| Compound | Space group | Case | Method | Result |
|---|---|---|---|---|
| titanium aluminum nitride (TiAlN2) | I4_1/amd | Ir-for-N substitution, ordered alloy | DFT-r2SCAN | Bader charge of Ir -1.92 e; magnetic moment of Ir 0 μB; relaxation volume 18.8 Å³; shortest Ir-Al distance 2.20 Å; shortest Ir-Ti distance 2.26 Å; shortest Ir-N distance 2.40 Å |
| ruthenium monoaluminide (RuAl) | Pm-3m | vacancy-mediated migration of Ir, substitutional on the Al site, paired with V_Al | DFT-r2SCAN | Bader charge of Ir (at the transition state) -0.47 e; magnetic moment of Ir (at the transition state) 0.87 μB; relaxation volume (at the transition state) 3.8 Å³; shortest Ir-Ru distance (at the transition state) 2.54 Å; shortest Ir-Al distance (at the transition state) 2.97 Å |
| rhodium monosilicide (RhSi) | Pnma | Ir-for-Rh substitution | DFT-r2SCAN | Bader charge of Ir -1.38 e; magnetic moment of Ir 0 μB; relaxation volume 0.6 Å³; shortest Ir-Si distance 2.42 Å; shortest Ir-Rh distance 2.84 Å |